Calculated properties

When ZnAs2 (space group P-3m1) (on the lattice of HgAs2) is calculated with LDA+SOC, the D(E) averaged from about 0.2 eV below to about 0.2 eV above EF is 0.317 states/eV per atom and the Fermi-surface average of vF is 8.293 10⁵ m/s.